First-principles data

## MnP-type NiSi(010) surface, 8.5 Å thin film
DFT (PBE) results
surface energy: 1.84 J/m2

## CsZrBr3(10-10) surface (P63/mmc), 20.7 Å thin film
WC results
remark: doubtful: it includes the strain energy of another functional's geometry
surface energy: 0.11 J/m2

## KSbO2(001) surface (C2/c), 4.6 Å thin film
DFT (PBEsol) results
surface energy: 0.31 J/m2

## monoclinic ZrO2 (P21/c), (010) surface, 7.9 Å film
rigid-ion Morse (force field) results
surface energy: 3.82 J/m2
experiment: ZrO2 (monoclinic, P21/c): mean surface energy = 1.9 J/m² (surface enthalpy, derived from calorimetric data)

## columbite-type SnO2(100) surface, 7.2 Å thin film
DFT (PBEsol) results
surface energy: 1.76 J/m2

## SrCl2(010) surface (Pnnm), 16.6 Å thin film
PET-OMAD-S (machine-learned potential) results
surface energy: 0.25 J/m2

## B20 CoSi(001) surface, 8.9 Å thin film
DFT (PBE) results
surface energy: 1.91 J/m2

## hexagonal LiO (P63/mmc), (11-20) surface, 4.7 Å film
DFT (PBE) results
surface energy: 0.86 J/m2